Calculations on an oxygen divacancy (V_O–V_O) in baddeleyite-type hafnia (charge +1, spin 1/2, on the O site with 4 Hf at a mean 2.20 Å and the O site with 3 Hf at a mean 2.08 Å, about C1 symmetry, nucleus: O with 3 Hf at 2.05 to 2.10 Å, 3.64 Å from the atom with the most spin) with HSE06 hybrid DFT yield a principal ¹⁷O hyperfine value (smallest in size) of -4.82 MHz, a principal ¹⁷O hyperfine value (middle in size) of -4.95 MHz, a principal ¹⁷O hyperfine value (largest in size) of -12.3 MHz and a core-polarization part of the isotropic ¹⁷O hyperfine coupling of 1.84 MHz.

Calculations on N at an interstitial site (N_i) in alpha-aluminum oxide (charge 0, spin 1/2, about C1 symmetry, nucleus: O with 4 Al at 1.83 to 2.08 Å, 2.35 Å from the atom with the most spin) with HSE06 hybrid DFT yield a principal ¹⁷O hyperfine value (smallest in size) of -10.6 MHz, a principal ¹⁷O hyperfine value (middle in size) of -10.7 MHz, a principal ¹⁷O hyperfine value (largest in size) of -27.2 MHz and a core-polarization part of the isotropic ¹⁷O hyperfine coupling of 4.02 MHz.

Calculations on an As–As defect pair (As_Si–As_Si) in quartz (silica) in #154 (charge +1, spin 1/2, about C1 symmetry, nucleus: O with 1 Si at 1.64 Å and 1 As at 1.72 Å, 1.72 Å from the atom with the most spin) with HSE06 hybrid DFT (remark: this charge is never the stable one) yield a principal ¹⁷O hyperfine value (smallest in size) of -71.2 MHz, a principal ¹⁷O hyperfine value (middle in size) of -71.9 MHz, a principal ¹⁷O hyperfine value (largest in size) of -96.5 MHz and a core-polarization part of the isotropic ¹⁷O hyperfine coupling of 4.51 MHz.

Calculations on a vacancy–Hf defect pair (V_Ga–Hf_In) in IGZO (InGaZnO4) in #10 (Ga and Zn ordered in rows, charge -1, spin 1/2, on the In site with 6 O at a mean 2.19 Å, about C1 symmetry, nucleus: O with 2 Ga at 1.90 to 1.91 Å and 1 Zn at 1.99 Å, 2.61 Å from the atom with the most spin) with HSE06 hybrid DFT yield a principal ¹⁷O hyperfine value (smallest in size) of -0.06 MHz, a principal ¹⁷O hyperfine value (middle in size) of 0.21 MHz, a principal ¹⁷O hyperfine value (largest in size) of -17.4 MHz and a core-polarization part of the isotropic ¹⁷O hyperfine coupling of 4.41 MHz.

With HSE06 hybrid DFT, we obtain for a H–F defect pair (H_i–F_O) in ordered Hf0.5Zr0.5O2 in #7 (polar orthorhombic phase, Hf and Zr in alternate (001) planes, charge +1, spin 1/2, on the O site with 1 Hf and 2 Zr at a mean 2.11 Å, about C1 symmetry, nucleus: O with 2 Zr at 2.02 to 2.22 Å and 1 Hf at 2.08 Å, 2.22 Å from the atom with the most spin) (remark: this charge is never the stable one) a principal ¹⁷O hyperfine value (smallest in size) of -1.22 MHz, a principal ¹⁷O hyperfine value (middle in size) of -1.66 MHz, a principal ¹⁷O hyperfine value (largest in size) of -13.0 MHz and a core-polarization part of the isotropic ¹⁷O hyperfine coupling of 2.25 MHz.

Calculations on Cu on Zn's site next to F on O's site in wurtzite ZnO in P63mc (charge +1, spin 1/2, about Cs symmetry, nucleus: O with 1 Cu at 1.87 Å and 3 Zn at 1.97 to 2.01 Å, 1.87 Å from the atom with the most spin, mean of 2 alike) with HSE06 hybrid DFT yield a principal ¹⁷O hyperfine value (smallest in size) of -2.05 MHz, a principal ¹⁷O hyperfine value (middle in size) of -2.56 MHz, a principal ¹⁷O hyperfine value (largest in size) of -37.0 MHz and a core-polarization part of the isotropic ¹⁷O hyperfine coupling of 9.06 MHz.